compound & case & functional & remark & ⁶⁷Zn NQCC (C_Q) [MHz] & electric-field-gradient (EFG) asymmetry η \\
\hline
a-InGaZnO$_{4}$ & Zn atom (neighbours O at 1.88, 1.91, 1.98 and 2.06 Å; nearest metal In at 2.92 Å; 2.21 Å from the defect) at interstitial H (charge +1; as a hydroxyl; nearest metals Zn at 2.2 Å, In at 2.5 Å, In at 2.6 Å, Ga at 2.6 Å and In at 2.7 Å) & HSE06 on r²SCAN geometries & such values missed their lab check; a learned potential made the glass & -27.5 & 0.61 \\
amorphous In-Ga-Zn-O (In:Ga:Zn = 5:1:6) & Zn atom (bonded to 4 O; 3.75 Å from the defect) at interstitial H (charge +1; as a hydroxyl; nearest metals Zn at 2.5 Å, Zn at 2.6 Å, In at 2.6 Å, In at 2.6 Å and In at 2.8 Å) & r2SCAN meta-GGA & such values missed their lab check; a learned potential made the glass & 13.5 & 0.30 \\
amorphous In-Ga-Zn-O (In:Ga:Zn = 1:1:4) & Zn atom (neighbours O at 1.94, 1.97 and 2.03 Å; H at 1.67 Å; nearest metal Zn at 2.78 Å; 1.67 Å from the defect) at an O vacancy holding two H (charge +2; as one H on metal and a hydroxyl; the missing O was bonded to 4 Zn; nearest metals Zn at 2.0 Å, Zn at 2.3 Å, Zn at 2.3 Å, Zn at 2.3 Å and Zn at 3.5 Å) & HSE06 on r²SCAN geometries & such values missed their lab check; a learned potential made the glass; the sign means little, as η is near 1 & 15.9 & 0.93 \\